{"formula": "ScCuP₂Se₆", "sg": "P3̄1c", "xc": "rev-vdW-DF2", "remark": "doubtful: the result may have an error that comes from the set-up or the analysis", "CBM effective mass [mₑ]": 1.56}
{"formula": "MgZn₂Cl₆", "sg": "C2/m", "xc": "rVV10", "CBM effective mass [mₑ]": 0.40}
{"formula": "ScHI₂", "sg": "R3m", "case": "under +1.5% shear between [11̄00] and [0001]", "xc": "M11-L", "remark": "doubtful: the result may have an error that comes from the set-up or the analysis", "CBM effective mass [mₑ]": 1.42}
{"formula": "Au₂AlAsSe₄", "sg": "I4̄", "xc": "mBJ", "CBM effective mass [mₑ]": 0.52}
{"formula": "Ba₂GeO₄", "sg": "Ama2", "xc": "SCAN", "CBM effective mass [mₑ]": 0.41}
{"formula": "C₈H₁₂S₄", "sg": "P1̄", "case": "under 0.5 GPa pressure", "xc": "TASK", "CBM effective mass [mₑ]": 2.43}
{"formula": "SiSe2", "sg": "P-3m1", "case": "+2.25% biaxial strain in the (0001) plane, other dimensions held", "xc": "HSE06+D3", "CBM effective mass [mₑ]": 0.33}
{"formula": "LiGaS₂", "sg": "Amm2", "xc": "r2SCAN meta-GGA", "CBM effective mass [mₑ]": 0.26}
{"formula": "C₁₆F₈I₂", "sg": "P2₁/c", "xc": "HSE06+D3(BJ)", "CBM effective mass [mₑ]": 2.42}
{"formula": "CsCl-type CsBr", "xc": "HSE06 hybrid DFT", "CBM effective mass [mₑ]": 0.32}
{"formula": "C₆Cl₄S₄", "sg": "P2₁/c", "case": "ε = +2.4% along [001], all other strain components zero", "xc": "HSE06+D3(BJ)", "CBM effective mass [mₑ]": 1.29}
{"formula": "C₂ClNO", "sg": "P1̄", "case": "under 0.5 GPa pressure", "xc": "r2SCAN+D3(BJ)", "CBM effective mass [mₑ]": 2.96}